First-principles data

Compound	Space group	System	Method	Remark	Result
RuBaN3	Cmcm	-	MACE-MPA-0 (machine-learned potential)	-	energy of formation -0.3 eV per atom
MgTaAu6	P4/mmm	+1.2% biaxial strain in the (100) plane	r2SCAN	-	density of states within about 0.2 eV of the Fermi level 0.525 states/eV per atom; energy relative to the unstrained cell 0.386 meV/atom; mean in-plane stress, positive in tension 0.596 GPa
CS2	P42/mnm	at p = 1.5 GPa	HSE06+BSE	-	binding energy of the lowest direct exciton 1.469 eV; energy of the lowest bright exciton 2.055 eV
C6H5N3OS	P21	at 6 GPa	PET-MAD-S 1.6+D3(BJ) (machine-learned potential)	-	lowest optical phonon at the zone centre (negative if imaginary) 57.60 cm⁻¹
TaNbN	Cm	-	PET-OMAD-S (machine-learned potential)	-	lowest optical phonon at the zone centre (negative if imaginary) 109.2 cm⁻¹
BiSnAu2	Amm2	-	r2SCAN	-	energy relative to the Pmmn order 21.80 meV/atom
InNi2Cu2Zr	P-4m2	-	PET-OMat-S (machine-learned potential)	without LO-TO splitting	top optical phonon 322 cm⁻¹
CrTiSb	Pnma	-	mBEEF	doubtful	density of states within about 0.4 eV of the Fermi level 0.637 states/eV per atom; largest spin moment on one atom 3.002 μB